[r²SCAN+rVV10] PdAgSb6 (#12): first-neighbor distance r(Pd–Sb) = 2.69 Å, first-neighbor distance r(Ag–Sb) = 2.79 Å
[r2SCAN] Ca3Pd5In6 (#59): first-neighbor distance r(Pd–In) = 2.72 Å, first-neighbor distance r(Ca–Pd) = 3.09 Å, first-neighbor distance r(Ca–In) = 3.11 Å
[r²SCAN+rVV10] Li2SrCaSb2 (#164): first-neighbor distance r(Li–Sb) = 2.76 Å, first-neighbor distance r(Li–Ca) = 3.15 Å, first-neighbor distance r(Sr–Sb) = 3.47 Å
[r²SCAN+rVV10] CsNaSb (#139): Sb–Sb nearest-neighbor distance = 3.03 Å, first-neighbor distance r(Na–Sb) = 3.13 Å, first-neighbor distance r(Cs–Sb) = 3.70 Å
[r²SCAN+rVV10] RbLiLa2S4 (#63): first-neighbor distance r(Li–S) = 2.41 Å, first-neighbor distance r(La–S) = 2.84 Å, first-neighbor distance r(Rb–S) = 3.37 Å
[r2SCAN] La4In3Sn (#139): first-neighbor distance r(La–In) = 3.40 Å, first-neighbor distance r(La–Sn) = 3.42 Å
[r²SCAN+rVV10] Sr3Y4Te8 (#12): first-neighbor distance r(Y–Te) = 3.06 Å, first-neighbor distance r(Sr–Te) = 3.16 Å
[r2SCAN] HoMoB4 (#55): B–B nearest-neighbor distance = 1.76 Å, first-neighbor distance r(Mo–B) = 2.36 Å, first-neighbor distance r(Ho–B) = 2.66 Å